First-principles data

Within GFN1-xTB (tight binding), Ga6AlP2As5 (Cm) (-1% uniaxial strain along [100]) is found to have a volume of 23.2 Å³/atom.
Within DFT-r2SCAN, zinc-blende beryllium sulfide (F4̄3m) (ε_[001] = -2%, uniaxial) is found to have a volume of 14.3 Å³/atom.
Within vdW-DF-C09, Sn₃SSe₂ (P3̄m1) (at p = 1.5 GPa) is found to have a volume of 25.7 Å³/atom.
2H-Si₀.₅Ge₀.₅ was studied in Tersoff (force field), where its volume equals 21.3 Å³/atom.